Calculated properties

DFT-r2SCAN run on Ni₃Fe₂Mn (space group #10) finished: net spin moment = 1.90 Bohr magnetons per atom
DFT-PBE run on lithium iron arsenide (space group #129) finished: net spin moment = 0.44 Bohr magnetons per atom
DFT-PBEsol run on CuPdCoFe (space group #47) finished: net spin moment = 1.22 Bohr magnetons per atom
rSCAN run on Ni2Cu3Al (space group Pm) finished: net spin moment = 0.14 Bohr magnetons per atom
PBE+U run on TiFe₂BaO₆ (space group #167) finished: net spin moment = 0.00 Bohr magnetons per atom
DFT-r2SCAN run on FeRbCl₃ (space group #194), +2% biaxial (0001) strain at constant perpendicular cell length finished: net spin moment = 0.80 Bohr magnetons per atom
DFT-PBEsol run on FeMn₃Si₄ (space group #146), uniaxial [0001] strain of +2% finished: net spin moment = 0.35 Bohr magnetons per atom
DFT (LDA) run on Al₂Mo (space group #225) (remark: doubtful) finished: net spin moment = 0.00 Bohr magnetons per atom
DFT-PBEsol run on NbV₂IrO₈ (space group #65) finished: net spin moment = 0.09 Bohr magnetons per atom
LAK run on CoCdO2 (space group R-3m), on the lattice of CoNiO2 finished: net spin moment = 0.75 Bohr magnetons per atom
RPBE run on hexagonal close-packed nickel finished: net spin moment = 0.60 Bohr magnetons per atom [measured: Ni (fcc, Fm-3m): saturation moment per atom = 0.616 μB (ground state, T = 0)]
WC run on LiScFe2O4 (space group P4/mmm) finished: net spin moment = 0.69 Bohr magnetons per atom